First-principles data

Q: What does DFT (PBE) give for 2H-AlN (under uniaxial strain of +2.4% in the [11-20] direction)?
A: The ⟨ε∞⟩ is 4.549.
Experiment gives unstrained AlN (P63mc) an electronic permittivity of 4.6.

Q: What does r2SCAN meta-GGA give for C5Cr6 (C2/m)?
A: The mass per unit volume is 6.079 g cm⁻³, the mean NN distance is 1.889 Å, the unit cell dimension a is 5.006 Å, the cell parameter along the b axis is 8.684 Å, the length of lattice vector c is 4.966 Å and the β (conventional cell) is 109.7 deg.

Q: What does DFT-LDA give for GeSi2 (Cm) (under uniaxial strain of +1% in the [100] direction)?
A: The calculated minimum vertical band gap is 0.339 eV.

Task: estimate the PBE+D3(BJ) result for PtS4Sn (P2/m) (+1% biaxial strain parallel to (100)).
Answer: cell volume per atom 20.1 Å³/atom